1. Ba3(AsO4)2 (space group R-3m): r2SCAN, of the electrons alone, at long wavelengths refractive index 1.813, birefringence 0.018
2. tetragonal Al5PdSc (space group P4/mmm): DFT-PBEsol resistivity at 300 K 11.4 μΩ cm